Formula	Space group	Method	Remark	Average distance from Ge to its 4 nearest neighbors [Å]
SnGeSi4O12	C2, monoclinic	GGA-PBE	doubtful	1.774